DFT results

crystal & symmetry & system & functional & theoretical minimum direct band gap [eV] & lab value \\
\hline
LiSrAl$_{3}$N$_{4}$ & P-1 & r2SCAN-optimized structure & r2SCAN0 & 5.45 & - \\
EuVO$_{4}$ & I4$_{1}$/amd & - & B3LYP & 3.26 & - \\
Cd4P2I3 & Pbca & - & LAK & 1.95 & - \\
MgBr$_{2}$ & P-3m1 & - & LAK & 5.33 & band gap = 8.2 eV \\